Compound  System  Method  R(As-Ga) in the transition-state geometry, new bond [Å]  R(H-As) in the transition-state geometry, new bond [Å]  d(As–H) at the TS (bond cleaved) [Å]  Lower bound on the magnitude of the imaginary frequency at the transition state [cm^-1]
adsorbate-free GaAs(001)-β2(2×4)  reaction AsH2C(CH3)3(g) → AsHC(CH3)3* + H* (dissociative adsorption; AsHC(CH3)3 goes to the Ga atom and H to the As atom) at a threefold atom at the trench's edge and the dimer atom that it bears (bare Ga and bare As), 2.55 nm² supercell  r2SCAN+rVV10  2.47  1.83  1.81  702